Computed values

1. tetragonal TiNiSi2 (space group P4/mmm, No. 123), -1.5% biaxial strain in the (001) plane: PBEsol a 3.718 Å, unit-cell parameter c 3.547 Å, ρ_calc 5.509 g/cm^3, average nearest-neighbor distance ⟨d_NN⟩ 2.570 Å, shortest Ti–X distance (X in the first shell) 2.570 Å, maximum first-shell Ti–neighbour separation r_max 2.629 Å
2. orthorhombic ordered Ba0.5Sr0.5ZrO3 (space group Pmm2, No. 25): PBE formation energy -3.40 eV/atom